DFT results

[r2SCAN+rVV10] Cd4ZnTe5 (R3m, #160): lattice thermal conductivity along the most conductive direction at 300 K (BTE, r2SCAN) = 3.79 W/m-K
[r2SCAN] Zr2Zn3Al (Pmm2, #25): magnetic moment = 0.00 μB/atom
[r2SCAN] Nb4Ru (R-3m, #166): formation energy per atom = -0.20 eV atom⁻¹
[r2SCAN] Mo2BeB (Amm2), (120) surface: E_surf = 3.63 J/m²
[Meep, on r2SCAN+rVV10] PdInSn2 (P4/mmm, #123): wire-grid extinction ratio (ER) at λ = 365 nm = 28.8 dB, wire-grid polarizer transmittance at 365 nm = 74 %
[r2SCAN] Hf4WN4 (I4/m, #87): shear elastic modulus = 162 GPa, Young's modulus = 404 GPa
[HSE06] wurtzite-derived Mg2SbN3 (Cmc21): calculated smallest direct band-gap energy E_g,dir = 2.77 eV, volumetric mass density = 4.38 g cm⁻³, signed distance to the hull of all other phases (positive above) = 43 meV per atom
[r2SCAN+rVV10] BiMnO3 (Pnma): photon-energy span of the hyperbolic band = 0.00 eV, chroma √(a*² + b*²) = 8, L* = 49, CIELAB a* = 0.00, b* color value (+ yellow, − blue) = -8, plasma energy (minimum over polarisation directions) = 2.64 eV